At the DFT-PBEsol level, rhombohedral InAlP2 in R3m (at a pressure of 8 GPa) shows a volume of 21 Å³ per atom. At the PBE+D3(BJ) level, a sheet of SnO shows a calculated band gap of 3.0 eV.